DFT results

| Crystal | System | Functional | Remark | Result |
|---|---|---|---|---|
| Si(100)-(2×1), with one OH and one H on each dimer, and every OH on the same side of the row | band of the Si-H stretch of SiH bonded to three Si (one mode per cell) at the reacting site after the step O-H* + HfCl4 → O-HfCl3* + HCl, 1.2 nm² cell | r²SCAN+rVV10 | not checked against measurements; this method's intensities are noisy on Si and Ge, and weak ones by twofold or more; the product may have lower forms | out-of-plane IR intensity per cell 6.2 km/mol |
| H-covered 4H-SiC(0001) with bilayer steps | band of the bend of CH bonded to three Si (4 modes per cell) at the reacting site before the step H* + H* → H2(g) (at two neighbouring atoms of a step's edge (C-H and C-H); with very narrow terraces), 2.6 nm² cell | PBEsol | not checked against measurements; rough, from few k-points | infrared band strength per cell, summed over the two in-plane axes 480 km/mol |
| (0001)-oriented α-Al2O3 with a hydroxylated surface (15.3 bridging OH sites/nm²) | band of the Al-O stretch of OH bonded to two Al (one mode per cell) at the reacting site after the step O-H* + MoF6 → O-MoF5* + HF, A_cell = 1.4 nm² | PBEsol | not checked against measurements; the product may have lower forms; less sure, as it couples to atoms that were held | out-of-plane IR intensity per cell 0.7 km/mol |
| SiO2(101) (α-cristobalite, 4.9 single silanols/nm²) | band of the O-H stretch of OH bonded to Hf (the highest in wavenumber of 3 such; one mode per cell) at the reacting site before the step Hf-O-H* + HfCl4 → Hf-O-HfCl3* + HCl (earlier: HfCl4 binds at O-H and loses Cl as HCl, then H2O replaces the grafted group's Cl with OH, releasing HCl (three times)), A_cell = 1.6 nm² | PBEsol | not checked against measurements; rough, from few k-points | infrared band strength per cell, summed over the two in-plane axes 78 km/mol |
| otherwise H-passivated (110) surface of Ge | band of the umbrella of SiH3 bonded to Si (one mode per cell) at the reacting site after the step Si2H6(g) → Si2H5* + H* (at two bonded surface atoms (bare Ge and bare Ge)), A_cell = 1.4 nm² | PBEsol | not checked against measurements; the product may have lower forms | out-of-plane IR intensity per cell 26 km/mol |
| β-Si3N4(0001) with 6.0 NH2/nm² and 6.0 NH/nm² | band of the rock of CH3 bonded to N (mixed with the antisymmetric deformation of CH3 bonded to N; the highest in wavenumber of 3 such; 2 modes per cell) at the reacting site after the step N-H* + SiMe2(NMe2)2 → N-SiMe(NMe2)2* + CH4, A_cell = 1.5 nm² | PBEsol | not checked against measurements; the product may have lower forms | out-of-plane IR intensity per cell 18 km/mol |
| clean Si0.75Ge0.25(001)-2×1 | band of the Si-Si stretch of SiH3 bonded to Si (mixed with the motion of the slab's own bonds; one mode per cell) at the reacting site after the step SiH4(g) → SiH3* + H* (at the two atoms of one dimer (bare Si and bare Si)), A_cell = 2.4 nm² | PBEsol | not checked against measurements; the product may have lower forms; rough, from few k-points | infrared band strength per cell, summed over the two in-plane axes 0.2 km/mol |
| zincblende ZnS(110) surface with one H2S adsorbed per surface Zn atom and 1/3 of the molecules dissociated to SH + H | band of the S-H stretch of SH2 bonded to Zn (the 3rd highest in wavenumber of 6 such; one mode per cell), A_cell = 1.2 nm² | rev-vdW-DF2 | not checked against measurements | out-of-plane IR intensity per cell 16 km/mol |
| hydroxylated (-111) surface of monoclinic HfO2 with 2.3 terminal OH/nm² and 2.3 bridging OH/nm² | band of the bend of OH bonded to two Hf (mixed with the Hf-O stretch of OH bonded to two Hf; the 4th highest in wavenumber of 5 such; one mode per cell) at the reacting site before the step O-H* + O-HfCl3* → (O)2HfCl2* + HCl (earlier: HfCl4 binds at O-H and loses Cl as HCl), A_cell = 1.3 nm² | r²SCAN+rVV10 | not checked against measurements; less sure, as it couples to atoms that were held | out-of-plane IR intensity per cell 0.2 km/mol |